wurtzite AlAs (space group P63mc), +2% uniaxial strain along [0001]; rVV10; conduction-band effective mass: 0.09 m_0; vs expt.: unstrained AlAs (zincblende, F-43m): electron mass = 0.35 m_e (X minimum)
Hf2TeSe6 (space group P-31m); DFT (LDA); conduction-band effective mass: 0.73 m_0
In2Al5P3As4 (space group R3m), 4 GPa; SCAN; conduction-band effective mass: 0.33 m_0
ordered Rb0.5Li0.5AgSe (space group C2/m); DFT-HSE06; conduction-band effective mass: 0.46 m_0
ordered Mg0.5Zn0.5PbTe2 (space group P3m1); DFT-PBEsol; conduction-band effective mass: 0.33 m_0
ordered Mg0.5Zn0.25Hg0.25S0.25Se0.75 (space group Pm), 2 GPa; DFT-HSE06; conduction-band effective mass: 0.15 m_0
ordered H3In0.5Ga0.5NF3 (space group Cm), +1% equibiaxial strain in (001); mBJ; conduction-band effective mass: 0.70 m_0
InAs7O12 (space group P1); PBEsol+D3 (remark: doubtful); conduction-band effective mass: 1.54 m_0
Mg2In2S3Te2 (space group P-3m1); rSCAN; conduction-band effective mass: 0.32 m_0
Li2TeCl6 (space group P-31c); vdW-DF3-opt1; conduction-band effective mass: 1.37 m_0
wurtz-stannite MgCu2SiS4, +1.5% equibiaxial strain in (100); GLLB-SC; conduction-band effective mass: 0.26 m_0
β-acetonitrile (C2H3N) (space group Cmc21), 2 GPa; r²SCAN+D3(BJ); conduction-band effective mass: 1.02 m_0